Calculated properties

| formula | space group | case | theory | remark | highest optical phonon frequency at Γ [cm^-1] |
|---|---|---|---|---|---|
| BeAg2SnS4 | I-42m | - | DFT (r2SCAN) | without LO-TO splitting | 540 |
| Na2CuAs | Cmcm | +2% uniaxial strain along [001] | hybrid DFT (HSE06) | without LO-TO splitting | 286 |
| Hf4InRh | P4/mmm | - | PET-OMAD-S (machine-learned potential) | without LO-TO splitting | 158 |
| IrLiTe2 | P-3m1 | - | DFT (PBEsol) | without LO-TO splitting | 306 |